{"formula": "AlN", "case": "scandium incorporated on the aluminum sublattice complexed with yttrium incorporated on the aluminum sublattice, charge 0, atom: Sc with 5 N at 2.03 to 2.82 Å, part of the defect", "xc": "DFT-r2SCAN", "ground-state partial charge on scandium from Bader analysis [e]": 1.83}
{"formula": "SiH2I* on acac-precovered CoSi(100) (mixed Co–Si termination, 2.6 acac ligands/nm²)", "case": "1.56 nm² cell, acac: acetylacetonate", "xc": "rev-vdW-DF2", "nearest surface Co distance from adsorbate Si [Å]": 2.21, "minimum Si-Si bond length between adsorbate and surface [Å]": 2.59, "nearest surface Co distance from adsorbate H [Å]": 1.56, "nearest surface Co distance from adsorbate I [Å]": 2.68, "nearest surface Si distance from adsorbate I [Å]": 2.95, "max. Si-H bond length (adsorbate) [Å]": 1.74}